Calculated properties

compound	symmetry	method	remark	mixing energy relative to Sr3NSb and Mg3NSb in the Pm-3m structure [meV atom⁻¹]
SrMg2NSb	P4/mmm	PBEsol	doubtful: the cell and its end members may not have kept one structure	93.33